With r2SCAN, we obtain for CdLi2GeO4 (Pmn21) a field gradient Vzz (Ge) of 0.95 ×10²¹ V/m², a field gradient's asymmetry (Ge) of 0.78, a quadrupole coupling size (Ge) of 4.52 MHz and a highest NQR line (Ge) of 0.715 MHz.
Calculations on In8ZnMg2 (P4/mmm) with r2SCAN yield a field gradient Vzz (Mg) of 0.19 ×10²¹ V/m², a field gradient's asymmetry (Mg) of 0.00, a quadrupole coupling size (Mg) of 0.903 MHz and a highest NQR line (Mg) of 0.271 MHz.